DFT results

With Boltzmann equation in PET-OMat, on a structure that the potential relaxed and DFT didn't, we obtain for Cr1 F6 Mn1 [P-1] (temperature: 300) a wave-like tunneling fraction of κL at 300 K from the Boltzmann transport equation with a machine learning potential of 8.01 %, a fraction of the scattering of heat-carrying phonons arising from four-phonon (4ph) processes at 300 K in a Boltzmann transport calculation with a machine learning interatomic potential (MLIP) of 8.3 %, a cutoff MFP giving half of the total lattice thermal conductivity at 300 K by the BTE with a machine-learned force field of 13.2 nm, a BTE-calculated a-axis lattice thermal conductivity κL at T = 300 K using a machine learning potential (MLP) of 6.02 W m-1 K-1, a phononic thermal conductivity κph parallel to the crystallographic b axis at 300 K from the BTE with a machine learning potential (MLP) of 6.71 W m-1 K-1 and a lattice thermal conductivity along the c axis at 300 K (BTE, MLIP) of 5.37 W m-1 K-1. With r²SCAN, we obtain for Li1 O3 Ta1 [C2/m] a calculated smallest valence-to-conduction band separation at the same k-point of 4.63 eV. When Li1 O3 Ta1 (R3c) is measured, the smallest direct gap is 4.9 eV (298 K). Calculations on Be4 Hg1 Se2 Te2 [P3m1] with r²SCAN yield a calculated band gap of 0.69 eV. With r2SCAN+rVV10, we obtain for Cu6Pd3Te5 [I4/mmm] a formation energy of -0.11 eV per atom. With r²SCAN, we obtain for C1 N2 O1 Y4 [R-3m] a calculated density of 5.62 g cm⁻³ and a cohesive energy of 6.46 eV per atom. Calculations on LiPd3H4 [Pbam] with r²SCAN yield a net magnetic moment μ of 0.00 Bohr magnetons per atom. Calculations on B1 Cl1 Mg2 N2 [P6_3/mmc] with HSE06 yield a calculated smallest valence-to-conduction band separation at the same k-point of 4.36 eV, a calculated density of 2.53 g cm⁻³ and an E_compound − E_competing phases of 32 meV atom⁻¹. In the lab, B1 Cl1 Mg2 N2 (orthorhombic) shows a density of 2.385 g/cm³ (powder, X-ray density). With r²SCAN, we obtain for TiSnO3 [P-31c] a net magnetic moment μ of 0.00 Bohr magnetons per atom. With HSE06, we obtain for As1 Zn1 [Pbca] a calculated smallest valence-to-conduction band separation at the same k-point of 1.37 eV. Calculations on In4 Li2 Mg1 Pt4 Ti4 [P-42m] with r²SCAN yield a formation energy of -0.71 eV per atom. With r²SCAN, we obtain for Ca1 F1 Ga1 N1 Na1 [P4/nmm] a volume per atom of 14.7 Å³ per atom. With an index that was given by hand, we obtain for 1T-LiTiS2 [P-3m1] (gap: HSE06, wavelength: 248, period: 100, width: 30, height: 150) (remark: with an index that was given by hand) a WGP extinction ratio at 248 nm of 56.6 dB, a WGP transmittance at 248 nm of 41 %, a film refractive index at 248 nm of 2.79 and an imaginary part of the film's refractive index at 248 nm of 1.65.